| crystal | symmetry | theory | energy spacing of the two uppermost valence bands [eV] |
|---|---|---|---|
| As2Ba3BiNa3 | P-62m | r2SCAN+rVV10 | 0.07 |
| F4NaY | P4/mmm | DFT (r2SCAN) | 0.12 |
| Ba3O26Si4Ta6 | P-62m | DFT (r2SCAN) | 0.00 |
| C13H10O4 | P-1 | r2SCAN+rVV10 | 0.28 |